Calculated properties

rev-vdW-DF2 predicts that solid C24H54Ge3O3 (SMILES C[C](C)(C)[Ge]1([C](C)(C)C)[O][Ge]([C](C)(C)C)([C](C)(C)C)[O][Ge]([C](C)(C)C)([C](C)(C)C)[O]1) (molecular crystal, space group R-3c, 2 formula units per primitive cell, hypothetical packing copied from the Si analogue) has a mean Ge-O bond length of 1.809 Å, a mean Ge-C bond length of 2.011 Å, a shortest intermolecular C-H contact of 2.71 Å, a shortest intermolecular H-H contact of 2.45 Å and a shortest intermolecular C-C contact of 3.70 Å.